Computed values

compound & space group & system & functional & remark & surface energy σ [J m⁻²] \\
\hline
Ge$_2$Sb$_2$SeTe$_4$(010) surface & Cm & 5.9 Å thin film & r2SCAN+rVV10 & doubtful: it includes the strain energy of another functional's geometry & 0.21 \\
cadmium sulphide(11-20) surface & R3m & 8.2 Å thin film & r2SCAN+D3(BJ)-ATM & - & 0.54 \\
FeLa$_2$RuSi$_4$(010) surface & Amm2 & 8.4 Å thin film & HSE06 & doubtful: it includes the strain energy of another functional's geometry & 1.40 \\
AgCuIn$_2$Ni$_2$(11-20) surface & P3m1 & 6.5 Å thin film & MACE-MPA-0 (machine-learned potential) & - & 0.81 \\
Mo$_4$V(0001) surface & R-3m & 4.5 Å thin film & r2SCAN & - & 3.23 \\
Rb$_2$S$_4$ScY(11-20) surface & P-3m1 & 5.9 Å thin film & HSE06 & - & 0.62 \\
BGa$_2$N$_3$(100) surface & Imm2 & 7.4 Å thin film & vdW-DF2 & doubtful: it includes the strain energy of another functional's geometry & 1.37 \\
Co3Ni & Pmmn & (100) surface, 4.0 Å film & MEAM (force field) & - & 1.75 \\
calcium nitride fluoride(001) surface & Fd-3m & 9.9 Å thin film & PBEsol+D3(BJ) & doubtful: it includes the strain energy of another functional's geometry & 1.11 \\
HfRhScZn(110) surface & P4mm & 9.1 Å thin film & LDA & - & 1.92 \\
AsNiTi$_2$(010) surface & P2$_1$/m & 7.1 Å thin film & r2SCAN & - & 2.02 \\
In$_2$LaMgZn(100) surface & I-4m2 & 6.7 Å thin film & PBEsol & - & 1.04 \\
Ag$_4$Pd$_3$(100) surface & Immm & 4.2 Å thin film & HSE06 & doubtful: it includes the strain energy of another functional's geometry & 1.17 \\
NbMo2Pt & Ama2 & (110) surface, 10.2 Å film & PBEsol & - & 2.84 \\
Al$_3$Co$_4$Ta(100) surface & I4/mmm & 10.2 Å thin film & PET-OMat-S (machine-learned potential) & - & 1.95 \\
AgY$_4$Zn(110) surface & P4/mmm & 10.0 Å thin film & HSE06 & doubtful: it includes the strain energy of another functional's geometry & 0.98 \\